DFT results

Calculations on a single Mo adatom on Co(0001) with Bi in a quarter of its top layer with RPBE (remark: not checked against measurements; the adatom is metastable, as it's lower once it enters or rearranges the surface; a lower route may have been missed; the added element's arrangement is assumed) yield a surface exchange barrier of 0.615 eV.

Calculations on Ni on the Mg site (NiMg) in MgO (space group Fm-3m, No. 225) (total magnetic moment 1 μB for q = +1 and 2 μB for q = 0) with HISS (remark: such values missed their lab check) yield a Franck–Condon shift dFC in charge state +1, from the geometry of charge state 0 of 1.44 eV, a mean number of phonons emitted (Huang–Rhys factor) on relaxing in charge state +1 from the charge 0 geometry of 21, an accepting-mode phonon energy ħΩ for charge state +1, along the +1/0 configuration coordinate of 63 meV, a Franck–Condon shift dFC in charge state 0, from the geometry of charge state +1 of 1.74 eV, a mean number of phonons emitted (Huang–Rhys factor) on relaxing in charge state 0 from the charge +1 geometry of 25 and an accepting-mode phonon energy ħΩ for charge state 0, along the +1/0 configuration coordinate of 63 meV.